Simulation summary

DFT (LDA) predicts that the Ti2IrGe2(1 0 1) surface (P4/mnc) (9.6-Å-thick slab) has a density of states within about 0.2 eV of the Fermi energy of 0.647 states/eV per atom.

DFT (r2SCAN) predicts that the BaLa2Se3(10-10) surface (P-3m1) (15.0-Å-thick slab) has a density of states within about 0.2 eV of the Fermi energy of 0.587 states/eV per atom.

DFT (r2SCAN) gives the Au4InSnSb2(1 0 0) surface (I4/mmm) (5.6-Å-thick slab) (remark: doubtful) a density of states within about 0.2 eV of the Fermi energy of 0.522 states/eV per atom.

r2SCAN+D3(BJ)-ATM gives the Mg5Bi(10-10) surface (R32) (9.6-Å-thick slab) a density of states within about 0.2 eV of the Fermi energy of 0.462 states/eV per atom.

DFT (PBEsol) predicts that the (110) surface of WRu2Al (P4/mmm) (6.3 Å film) has a density of states within about 0.2 eV of the Fermi energy of 0.902 states/eV per atom.

HSE03 predicts that the ZrAuGa(11-20) surface (P63mc) (4.4-Å-thick slab) (remark: doubtful) has a density of states within about 0.2 eV of the Fermi energy of 0.690 states/eV per atom.

DFT (LDA) gives a (0001) film of CoPd (about 8 Å thick ({111} on the underlying cubic axes), with Ru for the outermost Pd) a density of states within about 0.2 eV of the Fermi energy of 1.880 states/eV per atom, an electron spin polarization in an energy window around E_F of -10.70 % and a maximum local spin moment of 1.235 μB.

DFT (r2SCAN) gives the SrCuIn3(1 0 0) surface (I4mm) (9.0-Å-thick slab) (remark: doubtful) a density of states within about 0.2 eV of the Fermi energy of 0.485 states/eV per atom.